When SrGe2Se3 [P-3m1] is calculated with PBEsol, the formation energy is -0.78 eV/atom. When Ag2In2SeS3 [C2] is calculated with PBEsol, the formation energy is -0.42 eV/atom.